{"compound": "YSbO4", "space_group": "P21/c, no. 14", "method": "r2SCAN", "highest infrared-active longitudinal optical mode frequency [cm^-1]": 796}
{"compound": "Sr6Bi2O11", "space_group": "P1, no. 1", "method": "r2SCAN", "highest infrared-active longitudinal optical mode frequency [cm^-1]": 641}
{"compound": "YZnInSe3", "space_group": "Cmcm, no. 63", "method": "r²SCAN and r²SCAN+rVV10", "highest infrared-active longitudinal optical mode frequency [cm^-1]": 244}
{"compound": "C4H4O4N2", "space_group": "P21/c", "method": "r²SCAN and r²SCAN+rVV10", "highest infrared-active longitudinal optical mode frequency [cm^-1]": 3229}